| compound | space group | system | theory | remark | result |
|---|---|---|---|---|---|
| orthorhombic PdPtSi2 | Pmc21 | - | DFT (r2SCAN) | - | density of states within about 0.2 eV of the Fermi level 0.232 states/eV per atom; shear modulus (Hill average) 75.60 GPa; Young's modulus (Hill average) 198.3 GPa; Poisson's ratio (Hill average) 0.312; longitudinal speed of sound in a polycrystal 5.270 km/s; transverse speed of sound in a polycrystal 2.757 km/s |
| monoclinic In2STe2 | P2/m | - | BEEF-vdW | - | density of states within about 0.2 eV of the Fermi level 0.356 states/eV per atom |
| PtPd2NiGe4 | Pm | +3% uniaxial strain along [001] | hybrid DFT (HSE06) | - | density of states within about 0.2 eV of the Fermi level 0.239 states/eV per atom |
| hexagonal CoIr3Ge2 | P-6m2 | - | BEEF-vdW | - | density of states within about 0.2 eV of the Fermi level 0.653 states/eV per atom |
| tetragonal CaPtGa6 | P4/mmm | - | vdW-DF-C09 | - | density of states within about 0.2 eV of the Fermi level 0.277 states/eV per atom |
| cubic Pd3In | Fm-3m | fixed Pd3Al cell | AM05 | - | density of states within about 0.2 eV of the Fermi level 0.368 states/eV per atom; mean Fermi velocity 7.122 10⁵ m/s |
| hexagonal Sn2N2Se | P63/mmc | - | DFT (r2SCAN) | - | density of states within about 0.2 eV of the Fermi level 0.110 states/eV per atom |
| rhombohedral CrV2MoO6 | R3 | - | DFT (r2SCAN) | doubtful | density of states within about 0.2 eV of the Fermi level 0.627 states/eV per atom; spin polarisation near the Fermi level -26.19 %; largest spin moment on one atom 2.671 μB |
| rhombohedral MgTi3Ru4 | R-3m | - | WC | - | density of states within about 0.2 eV of the Fermi level 0.680 states/eV per atom |
| orthorhombic Y3AgPd2Si2Ge | Amm2 | +1% [100] uniaxial strain | OFR2 | - | density of states within about 0.2 eV of the Fermi level 0.561 states/eV per atom |
| Sr2Pt3AuGa4 | P-4m2 | +1% biaxial strain in the (001) plane | DFT-PBEsol | - | density of states within about 0.2 eV of the Fermi level 0.492 states/eV per atom; energy relative to the unstrained cell 0.618 meV/atom; mean in-plane stress, positive in tension 0.482 GPa |
| tetragonal Mo3Pt5 | P4/mmm | - | DFT-PBEsol | - | density of states within about 0.2 eV of the Fermi level 0.723 states/eV per atom |